Computed values

BaZn2Al (R-3m, No. 166) / MS2 / volume per atom: 25 Å3/atom
Ga3Al2N5 (I-4m2), at 6 GPa / mBEEF / volume per atom: 11 Å3/atom